When Ga4IrCa (001) (Pmma, #51) (20.7 Å thick film) is calculated with HISS, the vacuum work function is 3.36 eV.
We ran HISS on Ga4Mn3 (0001) (R-3m, #166) (19.5 Å thick film) (remark: doubtful) and found that its vacuum work function is 5.10 eV.
We ran r²SCAN on the (001) surface of IrNi (I41/amd) (11.2 Å film) and found that its vacuum work function is 5.38 eV.
We ran HSEsol on the (100) surface of Mo3Al8 (C2/m) (9.0 Å film) and found that its vacuum work function is 4.08 eV.
We ran rMS-RPBEl on diindium selenide (0001) (P-3m1, #164) (11.1 Å thick film) and found that its vacuum work function is 3.43 eV.
When the (101) surface of Ba4Ga (I4/m) (11.6 Å film) is calculated with r²SCAN, the vacuum work function is 2.29 eV.
When MoTaHf2Si2 (100) (Pmn2_1, #31) (7.0 Å thick film) is calculated with LDA, the vacuum work function is 4.22 eV.
When the (11-20) surface of SrAu2AgZn2 (P-3m1) (8.9 Å film) is calculated with r2SCAN+D4, the vacuum work function is 3.75 eV.
We ran r²SCAN on the (110) surface of Sc5SnBi4 (I4/m) (6.6 Å film) and found that its vacuum work function is 4.47 eV.
We ran HSE on the (110) surface of Y4ScCu5 (P4/mmm) (9.6 Å film) and found that its vacuum work function is 3.25 eV.
When the (11-20) surface of CrTiSiN (R3m) (7.2 Å film) is calculated with GGA-PBEsol (remark: doubtful), the vacuum work function is 3.75 eV.
We ran HSE on Pd8NbTi2 (001) (C2/m, #12) (18.0 Å thick film) and found that its vacuum work function is 4.04 eV.
When an iodine substitutional on selenium (site 3 of 4) in a sheet of PtSSe (1 in every 12 substituted) is calculated with LDA (remark: doubtful), the vacuum work function is 4.78 eV.
We ran GGA-PBEsol on ordered TiGe0.5Si1.5 (110) (Pmm2, #25) (6.7 Å thick film) and found that its vacuum work function is 3.96 eV.
We ran GGA-PBEsol on MoScC2 (11-20) (P6_3/mmc, #194) (7.8 Å thick film) and found that its vacuum work function is 3.70 eV.
We ran HSE on NiPtCo2Fe2 (10-10) (P-3m1, #164) (14.0 Å thick film) and found that its vacuum work function is 3.99 eV.